DFT results

monoclinic Y3InN4 in C2/m, No. 12 (ordering with C2/m symmetry, 46% of pairs unlike) was studied in MACE-MPA-0+D3(BJ) (machine-learned potential), where its configurational energy relative to the ordered C2/m structure containing 42% unlike pairs equals 5.104 meV per atom.
Sc3InN4 in C2/c was studied in PET-OMat-S (machine-learned potential), where its configurational energy relative to the ordered C2/m structure containing 42% unlike pairs equals -0.447 meV per atom.